Computed values

MoSi₂ (space group I4/mmm, No. 139), cleavage fracture on a (001) plane decorated with Nb_Mo substitutional defects, C11b structure, 2.44 Nb per nm² or 1 per 4 primitive cells of the plane, charge-neutral cell, cleaved between atomic planes 1.33 Å apart, Si-terminated on both sides, Nb at the relaxed surface after cleavage / DFT (r2SCAN) / QTAIM atomic charge q(Nb): 0.87 e / d_min(Nb-Si): 2.57 Å / z(Nb) − z(topmost host atom): -0.97 Å